First-principles data

- H2ZrTeO6 [R-3, rhombohedral]: r2SCAN electron effective mass 1.03 m0
- InScZnO4 [R3m, rhombohedral], at the lattice parameters of InGaZnO4: PBEsol electron effective mass 0.28 m0
- KLaSn2O6 [I-42m]: PBE electron effective mass 0.31 m0
- wolframite-type ScNbO4 [P2/c]: r2SCAN electron effective mass 1.72 m0
- Pb2BiNbO6 [Pmm2], at 2 GPa: rev-vdW-DF2 electron effective mass 0.51 m0
- Cs2TiCl6 [Fm-3m, cubic], at a pressure of 6 GPa: PBEsol electron effective mass 1.64 m0
- Al4As3Sb [R3m, rhombohedral], at a pressure of 4 GPa: r2SCAN electron effective mass 0.31 m0
- HfSi3O8 [C2, monoclinic]: PBE electron effective mass 0.74 m0
- GeSi7 [Cm], on the lattice of SnSi7: PBEsol (remark: doubtful) electron effective mass 0.27 m0
- GeSi2N4 [Pm, monoclinic], +0.8% [001] uniaxial strain: GFN1-xTB (tight binding) electron effective mass 0.91 m0
- h-BN [P63/mmc, hexagonal], +1% [11-20] uniaxial strain: rev-vdW-DF2 electron effective mass 0.53 m0
- Zn5Se2Te3 [Cm, monoclinic]: r²SCAN+D4 electron effective mass 0.12 m0